Calculated properties

Within r²SCAN, Ru (Fm-3m) (in compression along [100], other stresses relaxed) (remark: run without spin, though a magnetic state lies lower at the highest stress; past the first instability in r2SCAN) is found to have an interatomic distance of the Ru-Ru neighbours stretched most by the load at 10% strain in compression of 2.779 Å, an interatomic distance of the Ru-Ru neighbours stretched most by the load at 12% strain in compression of 2.807 Å, an interatomic distance of the Ru-Ru neighbours stretched most by the load at 14% strain in compression of 2.843 Å, an interatomic distance of the Ru-Ru neighbours stretched most by the load at 14.5% strain in compression of 2.854 Å, an interatomic distance of the Ru-Ru neighbours stretched most by the load at 15% strain in compression of 2.863 Å and an interatomic distance of the Ru-Ru neighbours stretched most by the load at 15.5% strain in compression of 2.873 Å.